First-principles data

1. rutile (TiO2), O vacancy defect (v_O): r2SCAN with HSE06 band edges (remark: further charges may be stable) no. of unpaired electrons for defect charge +2 0.00, no. of unpaired electrons for defect charge +1 1
2. Hf2ON2 [I4/mmm], C incorporated on the N sublattice (C_N): r2SCAN with HSE06 band edges no. of unpaired electrons for defect charge +2 3, no. of unpaired electrons for defect charge +1 2, no. of unpaired electrons for defect charge 0 1, no. of unpaired electrons for defect charge -1 0.00